PBEsol gives interstitial nitrogen atom at the 1/2⟨111⟩ edge dislocation in Mo (Im-3m, No. 229) (Burgers vector b = 1/2⟨111⟩, ξ = ⟨112⟩, glide on (110), linear defect density of 1 per 7.7 Å) a bulk value of the shortest N bond length of 1.94 Å and a Lowdin charge of N, bulk of -0.63 e.
PBEsol gives interstitial nitrogen atom at the 1/2⟨110⟩ edge dislocation in Rh (Fm-3m, No. 225) (Burgers vector b = 1/2⟨110⟩, ξ = ⟨112⟩, glide on (111), linear defect density of 1 per 9.3 Å) a d_NN(N) at the dislocation core of 1.89 Å, a Löwdin charge on N at the dislocation core of -0.51 e, a distance r from the core center, most stable site of 3.4 Å and a ΔV/V (Voronoi) of its most favorable site in the clean core of 4.8 %.